Calculated properties

amorphous InGaZnO4 of low density (4.75 g/cm³), O atom (of a hydroxyl; neighbours Zn at 1.91 Å (which has 4 O), In at 2.26 Å (4 O); H at 0.977 Å; 0.98 Å from the defect) at interstitial H (charge -1; as a hydroxyl; nearest metals Zn at 2.3 Å, Ga at 2.3 Å, In at 2.6 Å, In at 2.8 Å and In at 2.8 Å) by HSE06 ΔSCF on r²SCAN geometries (remark: a learned potential made the glass; it may ionize in a larger cell; metals trap two of the electrons, and in HSE06 such forms are almost never as stable as charge +1; includes a lasting rearrangement of the glass; without the cell's charged background, about 0.2 eV higher per unit of positive charge) => O 1s chemical shift in binding energy, referenced to the average of all O sites in the defect-free film -0.16 eV